Computed values

Q: What does r²SCAN give for Hf3Zr3GaSb2 (space group P-62m)?
A: The atomic volume is 21.5 Å³/atom.

Q: What does HSE06 give for a neutral Zn interstitial in BaCuZn2 (space group R-3m) (32-atom cell, from the pure elements) (remark: doubtful: it includes the strain energy of another functional's geometry)?
A: The formation enthalpy is 0.28 eV.

Q: What does r²SCAN give for the (111) facet of Ca6Mg2O (space group Fm-3m) (11.7 Å thick)?
A: The avg. NN distance r_NN is 2.700 Å, the slab thickness between the outermost nuclei is 8.694 Å and the separation of the closest pair of atoms is 2.436 Å.

Task: estimate the LDA result for KTlLiRhF6 (space group F-43m).
Answer: CBM effective mass 2.01 m0